Simulation summary

a two-atom system of uncharged Zr and Au in free space (screened-to-unscreened ratio of the internuclear potential, for the lowest state found) was studied in scalar-relativistic r2SCAN (remark: not checked against measurements; r2SCAN's free Zr atom has a configuration that isn't the lowest in CCSD(T)), where its screening function χ at an internuclear separation of 1.1 Å equals 0.00381, its screening function χ at an internuclear separation of 1.2 Å equals 0.00262, its screening function χ at an internuclear separation of 1.3 Å equals 0.00180, its screening function χ at an internuclear separation of 1.4 Å equals 0.00123, its screening function χ at an internuclear separation of 1.5 Å equals 0.000825 and its screening function χ at an internuclear separation of 1.6 Å equals 0.000537.
a two-atom system of uncharged Tc and Os in free space (screened-to-unscreened ratio of the internuclear potential, for the lowest state found) was studied in scalar-relativistic r2SCAN (remark: not checked against measurements; r2SCAN's free Tc atom has a configuration that isn't the lowest in CCSD(T); lacks spin-orbit coupling, which matters here), where its screening function χ at an internuclear separation of 1.1 Å equals 0.00319, its screening function χ at an internuclear separation of 1.2 Å equals 0.00204, its screening function χ at an internuclear separation of 1.3 Å equals 0.00126, its screening function χ at an internuclear separation of 1.4 Å equals 0.000731, its screening function χ at an internuclear separation of 1.5 Å equals 0.000377 and its screening function χ at an internuclear separation of 1.6 Å equals 0.000147.
a two-atom system of uncharged Ga and Bi in free space (screened-to-unscreened ratio of the internuclear potential, for the lowest state found) was studied in scalar-relativistic r2SCAN (remark: not checked against measurements; lacks spin-orbit coupling, which matters here), where its screening function χ at an internuclear separation of 1.1 Å equals 0.00398, its screening function χ at an internuclear separation of 1.2 Å equals 0.00274, its screening function χ at an internuclear separation of 1.3 Å equals 0.00189, its screening function χ at an internuclear separation of 1.4 Å equals 0.00131, its screening function χ at an internuclear separation of 1.5 Å equals 0.000893 and its screening function χ at an internuclear separation of 1.6 Å equals 0.000600.
an isolated pair of neutral Sn and Cs atoms (lowest electronic state found, the interaction energy over the bare nuclei's repulsion) was studied in scalar-relativistic r2SCAN (remark: not checked against measurements), where its screening function χ at an internuclear separation of 0.35 Å equals 0.0872, its screening function χ at an internuclear separation of 0.4 Å equals 0.0698, its screening function χ at an internuclear separation of 0.45 Å equals 0.0566, its screening function χ at an internuclear separation of 0.5 Å equals 0.0464, its screening function χ at an internuclear separation of 0.6 Å equals 0.0311 and its screening function χ at an internuclear separation of 0.7 Å equals 0.0216.